{"formula": "one indium atom replacing a host atom 1.9 Å beneath the (0001) face of ferromagnetic cobalt", "xc": "r²SCAN+rVV10 on rescaled rev-vdW-DF2 geometries", "remark": "the same calculation in rev-vdW-DF2 missed its lab check on pure metals", "substitution energy (In taken from gaseous InH3 minus 3/2 H2, Co returned to ferromagnetic solid Co) [eV]": -0.55, "segregation energy (from the like site 4.0 Å deep, negative if this site is favored) [eV]": 0.21}
{"formula": "single Al-for-Nb substitution 3.3 Å under the terminating Si plane of NbSi2(10-12)", "xc": "r²SCAN+rVV10 on rescaled rev-vdW-DF2 geometries", "remark": "the same calculation in rev-vdW-DF2 missed its lab check on pure metals", "substitution energy (Al taken from solid Al, Nb returned to solid Nb) [eV]": 2.83, "segregation energy (from the like site 4.1 Å deep, negative if this site is favored) [eV]": -0.47}
{"formula": "Al/Rh-terminated RhAl(110) with one Rh atom 2.3 Å below the surface replaced by O", "case": "O relaxes off the site", "xc": "RPBE on rescaled rev-vdW-DF2 geometries", "remark": "the same calculation in rev-vdW-DF2 missed its lab check on pure metals; metastable, as the impurity lies over 1 eV lower away from the site", "substitution energy (O taken from gaseous H2O minus H2, Rh returned to solid Rh) [eV]": 2.77}
{"formula": "one bromine atom replacing a host atom 4.0 Å beneath the (111) face of ferromagnetic nickel", "xc": "RPBE on rescaled rev-vdW-DF2 geometries", "remark": "the same calculation in rev-vdW-DF2 missed its lab check on pure metals", "substitution energy (Br taken from gaseous HBr minus ½ H2, Ni returned to ferromagnetic solid Ni) [eV]": 3.26}
{"formula": "C_Si in PtSi(011) (Si-terminated, top-plane site)", "case": "axes b < a < c", "xc": "BEEF-vdW on rescaled rev-vdW-DF2 geometries", "remark": "the same calculation in rev-vdW-DF2 missed its lab check on pure metals; metastable, as the impurity lies lower away from the site", "substitution energy (C taken from gaseous CH4 minus 2 H2, Si returned to solid Si) [eV]": 4.66, "segregation energy (from the like site 5.1 Å deep, negative if this site is favored) [eV]": -0.02}
{"formula": "Rh(111) with one Rh atom 2.2 Å below the surface replaced by Ta", "xc": "RPBE on rescaled rev-vdW-DF2 geometries", "remark": "the same calculation in rev-vdW-DF2 missed its lab check on pure metals", "substitution energy (Ta taken from solid Ta, Rh returned to solid Rh) [eV]": -2.63, "segregation energy (from the like site 4.3 Å deep, negative if this site is favored) [eV]": -0.56}
{"formula": "Sn in place of one Ni atom 3.3 Å below the Ni/Si-terminated NiSi(010) surface", "case": "axes b < a < c", "xc": "RPBE on rescaled rev-vdW-DF2 geometries", "remark": "the same calculation in rev-vdW-DF2 missed its lab check on pure metals; metastable, as a structure with a displaced host atom lies over 1 eV lower", "substitution energy (Sn taken from solid α-Sn, Ni returned to ferromagnetic solid Ni) [eV]": 3.77, "segregation energy (from the like site 5.0 Å deep, negative if this site is favored) [eV]": -0.15}
{"formula": "substitutional Sn atom in the topmost atomic layer of the stepped Ru(10-15) surface", "xc": "RPBE on rescaled rev-vdW-DF2 geometries", "remark": "the same calculation in rev-vdW-DF2 missed its lab check on pure metals", "substitution energy (Sn taken from solid α-Sn, Ru returned to solid Ru) [eV]": -2.08, "segregation energy (from the like site 3.9 Å deep, negative if this site is favored) [eV]": -2.78}
{"formula": "N in place of one Si atom 4.5 Å below the Si-terminated hexagonal MoSi2(10-11) surface", "case": "N relaxes off the site", "xc": "r²SCAN+rVV10 on rescaled rev-vdW-DF2 geometries", "remark": "the same calculation in rev-vdW-DF2 missed its lab check on pure metals", "substitution energy (N taken from gaseous NH3 minus 3/2 H2, Si returned to solid Si) [eV]": 3.94}
{"formula": "Hf filling a single Rh vacancy 0.8 Å beneath the MnP-type RhSi(011) surface with Si termination", "case": "axes b < a < c", "xc": "BEEF-vdW on rescaled rev-vdW-DF2 geometries", "remark": "the same calculation in rev-vdW-DF2 missed its lab check on pure metals; metastable, as a structure with a displaced host atom lies lower", "substitution energy (Hf taken from solid Hf, Rh returned to solid Rh) [eV]": 1.49, "segregation energy (from the like site 3.3 Å deep, negative if this site is favored) [eV]": 0.36}
{"formula": "Br substituting for one Si atom at a depth of 4.4 Å in Si-terminated C54 TiSi2(111)", "case": "axes a < b < c", "xc": "BEEF-vdW on rescaled rev-vdW-DF2 geometries", "remark": "the same calculation in rev-vdW-DF2 missed its lab check on pure metals; the clean surface is partly reconstructed", "substitution energy (Br taken from gaseous HBr minus ½ H2, Si returned to solid Si) [eV]": 2.56}
{"formula": "substitutional N at the Co site 0.1 Å below the Co/Si-terminated CoSi(100) surface", "case": "N relaxes off the site", "xc": "BEEF-vdW on rescaled rev-vdW-DF2 geometries", "remark": "the same calculation in rev-vdW-DF2 missed its lab check on pure metals; the clean slab may be magnetic", "substitution energy (N taken from gaseous NH3 minus 3/2 H2, Co returned to ferromagnetic solid Co) [eV]": 1.20}